Compound & System & Functional & Mean W-Cl bond length [Å] & Mean W-N bond length [Å] & Shortest intermolecular Cl-H contact [Å] & Shortest intermolecular C-H contact [Å] & Shortest intermolecular H-H contact [Å] \\
\hline
solid W(iPr-amd)(C3H7N)Cl3 (C3H7N has SMILES CC(C)[N-2]) & molecular solid, space group P21/c, 8 f.u. per primitive cell, ordered approximation to the disordered crystal & rev-vdW-DF2 & 2.380 & 2.015 & 2.56 & 2.58 & 2.18 \\